Computed values

the aqueous half-reaction [CuO(H2O)4]⁺ + H2O + H⁺ + e⁻ ⇌ [Cu(OH)(H2O)5]⁺ was studied in PBE0-D3(BJ)/SMD//B3LYP-D4 with 12 explicit outer waters (remark: the method's mean absolute error on like measurements is 0.19 V), where its E°_red (vs. SHE) equals 2.40 V.
Within r2SCAN-D4/SMD//B3LYP-D4 with no outer waters and a literature proton hydration energy, the aqueous half-reaction [Cu(C2H3N3)(H2O)5]²⁺ + e⁻ ⇌ [Cu(C2H3N3)(H2O)2]⁺ + 3 H2O (ligand, in any protonation state: 1,2,3-triazole) (remark: the same calculation in ωB97M-V/SMD missed its lab check; the method's mean absolute error on like measurements is 0.26 V) is found to have an E°_red (vs. SHE) of 0.48 V.
Within ωB97M-V/SMD//B3LYP-D4 with 12 explicit outer waters, the aqueous half-reaction [Cu(C2O4)(H2O)4] + e⁻ ⇌ [Cu(C2O4)(H2O)]⁻ + 3 H2O (ligand, in any protonation state: oxalate) (remark: the method's mean absolute error on like measurements is 0.19 V) is found to have an E°_red (vs. SHE) of -0.22 V.
Within r2SCAN-D4/SMD//B3LYP-D4 with 12 explicit outer waters, the aqueous half-reaction [Co(C6H5O7)(H2O)3] + e⁻ ⇌ [Co(C6H5O7)(H2O)3]⁻ (ligand, in any protonation state: citrate) (remark: the method's mean absolute error on like measurements is 0.30 V) is found to have an E°_red (vs. SHE) of 0.40 V.
the aqueous half-reaction [FeF4(H2O)2]⁻ + e⁻ ⇌ [FeF4]²⁻ + 2 H2O was studied in r2SCAN-D4/SMD//B3LYP-D4 with no outer waters and a literature proton hydration energy (remark: the same calculation in ωB97M-V/SMD missed its lab check; the method's mean absolute error on like measurements is 0.26 V), where its E°_red (vs. SHE) equals -1.00 V.
the aqueous half-reaction [Cu(CO3)(H2O)4] + e⁻ ⇌ [Cu(CO3)(H2O)2]⁻ + 2 H2O (ligand, in any protonation state: carbonate) was studied in ωB97M-V/SMD//B3LYP-D4 with no outer waters and a literature proton hydration energy (remark: this method missed its lab check; the method's mean absolute error on like measurements is 0.49 V), where its E°_red (vs. SHE) equals 0.15 V.
the aqueous half-reaction [Co(HO2)(H2O2)(O2)(H2O)3] + e⁻ ⇌ [Co(HO2)3(H2O)3]⁻ (ligand, in any protonation state: peroxide) was studied in LC-ωPBE-D3(BJ)/SMD//B3LYP-D4 with no outer waters and a literature proton hydration energy (remark: the same calculation in ωB97M-V/SMD missed its lab check; the method's mean absolute error on like measurements is 0.44 V; a ligand is largely a radical, so the oxidation state is only formal), where its E°_red (vs. SHE) equals 0.01 V.
Within PBE0-D3(BJ)/SMD//B3LYP-D4 with no outer waters and a literature proton hydration energy, the aqueous half-reaction [Co(NH3)2(H2O)4]³⁺ + e⁻ ⇌ [Co(NH3)2(H2O)4]²⁺ (remark: the same calculation in ωB97M-V/SMD missed its lab check; the method's mean absolute error on like measurements is 0.38 V) is found to have an E°_red (vs. SHE) of 2.05 V.
Within LC-ωPBE-D3(BJ)/SMD//B3LYP-D4 with no outer waters, the aqueous half-reaction [Au(OH)2(H2O)2]⁺ + 2 H⁺ + 2 e⁻ ⇌ [Au(H2O)2]⁺ + 2 H2O (remark: the same calculation in ωB97M-V/SMD missed its lab check; the method's mean absolute error on like measurements is 0.44 V) is found to have an E°_red (vs. SHE) of 1.45 V.
the aqueous half-reaction [Pt(OH)6]²⁻ + 2 H⁺ + 2 e⁻ ⇌ [Pt(OH)4]²⁻ + 2 H2O was studied in r2SCAN-D4/SMD//B3LYP-D4 with 12 explicit outer waters (remark: the method's mean absolute error on like measurements is 0.30 V), where its E°_red (vs. SHE) equals 0.49 V.
the aqueous half-reaction [RuF(OH)4(H2O)]⁻ + H⁺ + e⁻ ⇌ [RuF(OH)3(H2O)2]⁻ was studied in ωB97M-V/C-PCM//B3LYP-D4 with no outer waters (remark: the same calculation in ωB97M-V/SMD missed its lab check), where its E°_red (vs. SHE) equals 0.40 V.
the aqueous half-reaction [Co(H2PO4)(H2O)5]²⁺ + e⁻ ⇌ [Co(H2PO4)(H2O)5]⁺ (ligand, in any protonation state: phosphate) was studied in PBE0-D3(BJ)/SMD//B3LYP-D4 with no outer waters and a literature proton hydration energy (remark: the same calculation in ωB97M-V/SMD missed its lab check; the method's mean absolute error on like measurements is 0.38 V), where its E°_red (vs. SHE) equals 2.47 V.